Calculations on tetragonal pentatungsten trisilicide in I4/mcm (+2% [001] uniaxial strain, lateral dimensions fixed) with DFT-PBEsol yield a mean nearest-neighbor separation of 2.528 Å, a shortest center-to-vertex distance in the W coordination polyhedron of 2.519 Å and a longest W–neighbour distance in the first coordination sphere of 3.242 Å.
With DFT (LDA), we obtain for tetragonal strontium titanium tin oxide Sr₂TiSnO₆ in I4/m (using the Sr₂HfSnO₆ cell parameters) an average electron effective mass of 0.51 mₑ.
Calculations on monoclinic intermetallic RhPtCu₃Al₁₀ in Pm with DFT-r2SCAN yield a volume per atom of 16.5 Å3/atom.
Calculations on tetragonal Mn1 O2 S1 Sr1 in P4/mmm with DFT-r2SCAN yield a DOS near E_F (about ±0.4 eV) of 0.239 states/eV per atom and a maximum local spin moment of 2.749 μ_B.